Simulation summary

formula	space group	method	ΔE_f [eV/atom]
Nb2Ni2In	P4/mbm, #127	r²SCAN	-0.18
Sr5Ti2O9	I4/mmm, #139	r²SCAN	-3.30
EuPd3B	Pm-3m, #221	r²SCAN	-0.52
KLuZnSe3	Cmcm, #63	r2SCAN+rVV10	-1.59